Computed values

| crystal | system | theory | ΔE_mix vs. isostructural 2D In₃GaSe₄ and 2D In₃GaTe₄ [meV per atom] |
|---|---|---|---|
| ordered In₀.₇₅Ga₀.₂₅Te₀.₇₅Se₀.₂₅ | 2D sheet | DFT (r2SCAN) | 24.52 |